Calculated properties

At the r2SCAN+rVV10 with independent particles and HSE06's gap level, PtTl2Cl6 [Fm-3m] (gap: HSE06, wavelength: 589, thickness: 500) shows an ion-clamped dielectric constant within the independent-particle approximation (IPA) of 4.68. According to r2SCAN with independent particles and rev-vdW-DF2's gap, InGa3SeS3 [P3m1] has an ion-clamped dielectric constant within the independent-particle approximation (IPA) of 7.87 and a spread of the absorption onset energy E_onset between polarisations of 1.19 eV. At the an independent-particle absorption spectrum (r2SCAN+rVV10, shifted to HSE06's gap) level, In3LiBr6 [Fm-3m] shows an ion-clamped dielectric constant within the independent-particle approximation (IPA) of 4.49, a long-wavelength birefringence in the independent-particle approximation of 0.000, a zero-frequency IPA refractive index n(0) of 2.12, an Abbe number of 15.5, a spread of the absorption onset energy E_onset between polarisations of 0.00 eV and a calculated absorption onset offset E_onset − E_g of 0.82 eV. According to r2SCAN with independent particles and r2SCAN's gap, BiTlCs2H2 [Imm2] (gap: own, wavelength: 589, thickness: 500) has an ion-clamped dielectric constant within the independent-particle approximation (IPA) of 8.11. According to r2SCAN+rVV10 with independent particles and HSE06's gap, Cs3BAs2 [C2/c] has an ion-clamped dielectric constant within the independent-particle approximation (IPA) of 5.00, a spread of the absorption onset energy E_onset between polarisations of 0.33 eV, a theoretical maximum solar cell efficiency for a film 500 nm thick of 13.6 % and an absorption coefficient at 589 nm of 0.00 per μm. In experiments on GaAgS2 (I-42d), the electronic permittivity is 5.7 (chalcopyrite). At the r2SCAN+rVV10 with independent particles and HSE06's gap level, chalcopyrite GaAgS2 shows an ion-clamped dielectric constant within the independent-particle approximation (IPA) of 5.95, a spread of the absorption onset energy E_onset between polarisations of 0.28 eV, a theoretical maximum solar cell efficiency for a film 500 nm thick of 13.5 % and an absorption coefficient at 589 nm of 0.00 per μm. At the r2SCAN with independent particles and HSE06's gap level, AgMgF5 [C2/c] shows an ion-clamped dielectric constant within the independent-particle approximation (IPA) of 2.95, an Abbe number of 10.1, a spread of the absorption onset energy E_onset between polarisations of 0.14 eV and an absorption coefficient at 589 nm of 0.00 per μm. At the r2SCAN with independent particles and HSE06's gap level, InNbO3 [I41md] shows an ion-clamped dielectric constant within the independent-particle approximation (IPA) of 9.67, a spread of the absorption onset energy E_onset between polarisations of 0.09 eV, a theoretical maximum solar cell efficiency for a film 500 nm thick of 7.9 % and an absorption coefficient at 589 nm of 13.14 per μm. At the r2SCAN+rVV10 with independent particles and HSE06's gap level, RbICl [I4/mmm] (gap: HSE06, wavelength: 589, thickness: 500) shows an ion-clamped dielectric constant within the independent-particle approximation (IPA) of 3.73. In experiments on AgCl (Fm-3m), the electronic permittivity is 4.01 (NaCl type). At the r2SCAN+rVV10 with independent particles and HSE06's gap level, chlorargyrite (AgCl) (gap: HSE06, wavelength: 589, thickness: 500) shows an ion-clamped dielectric constant within the independent-particle approximation (IPA) of 4.38. At the r2SCAN+rVV10 with independent particles and r2SCAN+rVV10's gap level, Rb3Au3Sb2 [R-3m] shows an ion-clamped dielectric constant within the independent-particle approximation (IPA) of 9.46 and a spread of the absorption onset energy E_onset between polarisations of 0.36 eV. At the r2SCAN+rVV10 with independent particles and HSE06's gap level, ZnP2S3 [P-1] shows an ion-clamped dielectric constant within the independent-particle approximation (IPA) of 6.53, a spread of the absorption onset energy E_onset between polarisations of 1.38 eV, a theoretical maximum solar cell efficiency for a film 500 nm thick of 26.6 % and an absorption coefficient at 589 nm of 3.02 per μm. According to r2SCAN with independent particles and HSE06's gap, Nb3Ti6LiO20 [Cmm2] has an ion-clamped dielectric constant within the independent-particle approximation (IPA) of 5.66, an Abbe number of 17.4, a spread of the absorption onset energy E_onset between polarisations of 0.11 eV and an absorption coefficient at 589 nm of 0.00 per μm. According to r2SCAN with independent particles and HSE06's gap, NaBr2ClO2 [C2] (gap: HSE06, wavelength: 589, thickness: 500) has an ion-clamped dielectric constant within the independent-particle approximation (IPA) of 3.43. At the r2SCAN with independent particles and HSE06's gap level, TiNaON [Pmmn] (gap: HSE06, wavelength: 589, thickness: 500) shows an ion-clamped dielectric constant within the independent-particle approximation (IPA) of 5.81. According to an independent-particle absorption spectrum (r2SCAN+rVV10, shifted to HSE06's gap), BaNaAs [P-62m] has an ion-clamped dielectric constant within the independent-particle approximation (IPA) of 7.84, a long-wavelength birefringence in the independent-particle approximation of 0.003, a zero-frequency IPA refractive index n(0) of 2.80, a spread of the absorption onset energy E_onset between polarisations of 0.31 eV and a calculated absorption onset offset E_onset − E_g of 0.24 eV. According to r2SCAN with independent particles and optB86b-vdW's gap, TeSe2 [C2] has an ion-clamped dielectric constant within the independent-particle approximation (IPA) of 32.92 and a spread of the absorption onset energy E_onset between polarisations of 0.36 eV. Experimentally, CdGeP2 (I-42d) has an electronic permittivity of 9.85 (chalcopyrite). According to r2SCAN+rVV10 with independent particles and HSE06's gap, chalcopyrite CdGeP2 has an ion-clamped dielectric constant within the independent-particle approximation (IPA) of 10.08, a spread of the absorption onset energy E_onset between polarisations of 0.23 eV, a theoretical maximum solar cell efficiency for a film 500 nm thick of 22.7 % and an absorption coefficient at 589 nm of 2.40 per μm. At the r2SCAN with independent particles and r2SCAN's gap level, K2SiAs2 [Ibam] shows an ion-clamped dielectric constant within the independent-particle approximation (IPA) of 6.44 and a spread of the absorption onset energy E_onset between polarisations of 0.36 eV. At the r2SCAN with independent particles and r2SCAN's gap level, Zn4N2Te [I-4] shows an ion-clamped dielectric constant within the independent-particle approximation (IPA) of 6.73 and a spread of the absorption onset energy E_onset between polarisations of 0.22 eV. According to r2SCAN+rVV10 with independent particles and G0W0's gap, TaNaTe2 [P6_3/mmc] has an ion-clamped dielectric constant within the independent-particle approximation (IPA) of 13.19 and a spread of the absorption onset energy E_onset between polarisations of 0.53 eV. According to r2SCAN+rVV10 with independent particles and HSE06's gap, wurtzite-derived Mg2SbN3 [Cmc2_1] (gap: HSE06, wavelength: 589, thickness: 500) has an ion-clamped dielectric constant within the independent-particle approximation (IPA) of 5.01. According to an independent-particle absorption spectrum (r2SCAN+rVV10, shifted to HSE06's gap), TiLi5P3 [Imm2] has an ion-clamped dielectric constant within the independent-particle approximation (IPA) of 7.61, a long-wavelength birefringence in the independent-particle approximation of 0.204, a zero-frequency IPA refractive index n(0) of 2.76, a spread of the absorption onset energy E_onset between polarisations of 0.13 eV and a calculated absorption onset offset E_onset − E_g of 0.48 eV. According to an independent-particle absorption spectrum (r2SCAN+rVV10, shifted to HSE06's gap), Be2CaAs2 [P-3m1] has an ion-clamped dielectric constant within the independent-particle approximation (IPA) of 8.89, a spread of the absorption onset energy E_onset between polarisations of 0.34 eV and a calculated absorption onset offset E_onset − E_g of 1.21 eV.